Sr2Ge(001) on SrCO3(100) | r2SCAN+rVV10 with HSE06 band edges | VBM of the film relative to the substrate 4.87 eV | CBM of the film relative to the substrate -0.746 eV
CaZrO3(001) on InP(110) | r2SCAN+rVV10 with HSE06 band edges | VBM of the film relative to the substrate -3.02 eV | CBM of the film relative to the substrate 1.23 eV
ScAl3N4(010) [wurtzite (11-20)] on AlP(110) | r2SCAN+rVV10 with HSE06 band edges | VBM of the film relative to the substrate -1.61 eV | CBM of the film relative to the substrate 1.16 eV
Ca2ZnN2(110) on hexagonal GaN(10-10) | r2SCAN+rVV10 with HSE06 band edges | VBM of the film relative to the substrate 0.130 eV | CBM of the film relative to the substrate -1.47 eV
P-3m1 CaO2H2(0001) on P63/mmc MoTe2(0001), fit 2 | r2SCAN+rVV10 with HSE06 band edges | VBM of the film relative to the substrate -0.912 eV | CBM of the film relative to the substrate 4.02 eV
tetragonal GeO2(110) on Ba2CaWO6(110) | r2SCAN+rVV10 with HSE06 band edges | VBM of the film relative to the substrate -0.215 eV | CBM of the film relative to the substrate -0.710 eV
CdTe(110) on CuInS2(110) | r2SCAN+rVV10 with HSE06 band edges | VBM of the film relative to the substrate -0.0888 eV | CBM of the film relative to the substrate 0.0142 eV
Pnna SnWO4(010) on R-3c IrF3(01-12) | r2SCAN+rVV10 with HSE06 band edges | VBM of the film relative to the substrate -0.343 eV | CBM of the film relative to the substrate -1.80 eV
Ba2TiO4(010) on Cu2O(111) | r2SCAN+rVV10 with HSE06 band edges | VBM of the film relative to the substrate -1.97 eV | CBM of the film relative to the substrate 1.84 eV
Co3O4(111) on ScAlN2(100) [wurtzite (11-20)] | r2SCAN+rVV10 with HSE06 band edges | VBM of the film relative to the substrate -1.09 eV | CBM of the film relative to the substrate -2.10 eV
InGa3N4(010) [wurtzite (11-20)] on Sr4As2O(001) | r2SCAN+rVV10 with HSE06 band edges | VBM of the film relative to the substrate -1.33 eV | CBM of the film relative to the substrate -0.895 eV
SrF2(110) on InGaP2(100) [zincblende (110)] | r2SCAN+rVV10 with HSE06 band edges | VBM of the film relative to the substrate -5.43 eV | CBM of the film relative to the substrate 1.86 eV
Li2AgSb(110) on InP(110) | r2SCAN+rVV10 with HSE06 band edges | VBM of the film relative to the substrate 1.39 eV | CBM of the film relative to the substrate 0.674 eV
CrI3(0001) on hexagonal MoTe2(0001) | r2SCAN+rVV10 with HSE06 band edges | VBM of the film relative to the substrate -0.702 eV | CBM of the film relative to the substrate -0.432 eV
Fm-3m GeTe(100) on Pmn21 Cu2CdSiSe4(010) | r2SCAN+rVV10 with HSE06 band edges | VBM of the film relative to the substrate 1.39 eV | CBM of the film relative to the substrate 0.101 eV
BaMg2As2(10-11) on Ag3AsSe3(11-20) | r2SCAN+rVV10 with HSE06 band edges | VBM of the film relative to the substrate 0.0603 eV | CBM of the film relative to the substrate 0.287 eV
rhombohedral MoS2(0001) on tetragonal BaTiO3(100) | r2SCAN+rVV10 with HSE06 band edges | VBM of the film relative to the substrate 1.40 eV | CBM of the film relative to the substrate -0.475 eV
Pnma LaScO3(100) on F-43m AlAs(110) | r2SCAN+rVV10 with HSE06 band edges | VBM of the film relative to the substrate -2.99 eV | CBM of the film relative to the substrate 0.870 eV
LiF(100) on SiGe(110) | r2SCAN+rVV10 with HSE06 band edges | VBM of the film relative to the substrate -4.45 eV | CBM of the film relative to the substrate 6.39 eV
RbH(100) on CdSnP2(110), lattice match 3 | r2SCAN+rVV10 with HSE06 band edges | VBM of the film relative to the substrate -0.308 eV | CBM of the film relative to the substrate 2.40 eV
Ba3Nb2O8(01-15) on monoclinic Ga2O3(100) | r2SCAN+rVV10 with HSE06 band edges | VBM of the film relative to the substrate -0.0642 eV | CBM of the film relative to the substrate 1.96 eV
Ar(100) on Ge(100) | r2SCAN+rVV10 with HSE06 band edges | VBM of the film relative to the substrate -6.56 eV | CBM of the film relative to the substrate 3.18 eV
F-43m ZnS(100) on Fm-3m MgSe(100) | r2SCAN+rVV10 with HSE06 band edges | VBM of the film relative to the substrate -0.184 eV | CBM of the film relative to the substrate 0.683 eV
R-3c CaCO3(0001) on P63/mmc WSe2(0001) | r2SCAN+rVV10 with HSE06 band edges | VBM of the film relative to the substrate -1.93 eV | CBM of the film relative to the substrate 3.78 eV